compound; space group; case; functional; remark; result
trigonal ZnMg5O6; P-3m1; -; DFT (r2SCAN); -; "calculated widest DOS gap near the Fermi level E_F 4.285 eV; calculated ε(lowest unoccupied) − ε(highest occupied) 4.285 eV"
rhombohedral Al4CdAs4S; R3m; -; DFT (r2SCAN); -; "unit-cell edge length a 4.029 Å; lattice parameter c 49.65 Å"
trigonal W2NbTaSe8; P3m1; vanadium substitutional on tungsten (site 2 of 2), 1 in 8; r2SCAN+rVV10; -; substitution energy -0.42 eV
orthorhombic Zn5NiSc6; Cmmm; -; DFT-PBEsol; -; average volume per atom 17.5 Å³ per atom
tetragonal Ag2RhZr; I4/mmm; (100) surface, 5.7 Å film; DFT (r2SCAN); -; specific surface energy 1.89 J/m²
triclinic GaPdF6; P-1; (010) surface, 7.5 Å film; PBEsol+DMFT; -; "largest long-lived d-shell local moment in the paramagnetic state 0.929 μB; max. instantaneous d moment 1.184 μB"
tetragonal AlRu2Si; P4/mmm; -; DFT (r2SCAN); -; electronic DOS in a window of about ±0.4 eV centered on the Fermi energy 0.411 states/eV per atom
CoNi3Al3; Imm2; -; DFT-PBEsol; -; formation energy -0.36 eV per atom
rhombohedral CoAuO2; R-3m; (11-20) surface, 4.3 Å film; LDA+U+SOC; -; E_vac − E_F 5.58 eV
tetragonal AlFe3; P4/mmm; nickel substitutional on iron (Ni(Fe)) (next to 2 Al and 12 Fe), 1 in 24; DFT-PBEsol; -; substitution energy 0.27 eV
orthorhombic IrCaSr2; Pnma; iron substitutional on iridium (Fe(Ir)), 1 in 8; hybrid DFT (HSE06); doubtful: the cell isn't fully relaxed; substitution energy 1.88 eV
tetragonal Cu2Pt; I41/amd; (001) surface, 22.3 Å film; HSE12s; doubtful: it includes the strain energy of another functional's geometry; specific surface energy 1.64 J/m²